Calculated properties

MoCr, (010)-cut slab, ≈11-Å-thick layer, film plane {110} in the underlying cubic frame
functional: LDA
work function: 4.84 eV

CaLa₂P(112̄0) surface [#166], slab thickness = 6.0 Å
functional: GGA-PBEsol
surface energy: 0.83 J/m²